HSE06 on r²SCAN geometries gives a Zn atom (bonded to 3 O; to 4 O without the defect; 3.77 Å from the defect) at interstitial H (charge -1; as a hydroxyl; nearest metals Zn at 2.3 Å, In at 2.5 Å, Ga at 2.8 Å, In at 3.0 Å and Zn at 3.2 Å) in non-crystalline In–Ga–Zn oxide with [In]:[Ga]:[Zn] = 5:1:6 (remark: such values missed their lab check; a learned potential made the glass; it may ionize in a larger cell; metals trap two of the electrons, and in HSE06 such forms are almost never as stable as charge +1; includes a lasting rearrangement of the glass) a C_Q(⁶⁷Zn) of 16.5 MHz.
r2SCAN gives cleavage on the (0001) plane of V2AlC (P63/mmc) (MAX-phase structure, cut between atomic planes 2.15 Å apart, with V outermost on one side and Al on the other) (remark: r2SCAN probably overstates the clean faces' magnetism) a normal traction Tn at rigid opening δ = 0.15 Å of 14.8 GPa, a normal traction Tn at rigid opening δ = 0.3 Å of 24.1 GPa, a normal traction Tn at rigid opening δ = 0.45 Å of 29.2 GPa, a normal traction Tn at rigid opening δ = 0.6 Å of 31.4 GPa, a normal traction Tn at rigid opening δ = 0.69 Å of 31.7 GPa and a normal traction Tn at rigid opening δ = 0.8 Å of 31.3 GPa.